Computed values

Task: estimate the PET-OMAD-S (machine-learned potential) result for V<sub>5</sub>Au (space group P2/m, monoclinic).
Answer: shear modulus (Hill average) 73.34 GPa, Young's modulus (Hill average) 194.8 GPa, Poisson's ratio (Hill average) 0.328, longitudinal speed of sound in a polycrystal 5.567 km/s, transverse speed of sound in a polycrystal 2.817 km/s and elastic Debye temperature 394.6 K